First-principles data

Formula, Space group, Method, HSE06 energy gap without minus with spin-orbit interaction [eV]
InAl7Sb8, "C2, No. 5", HSE06 with spin-orbit coupling, 0.22
Bi2Ge3Se6, "R3m, No. 160", HSE06 with spin-orbit coupling, 0.00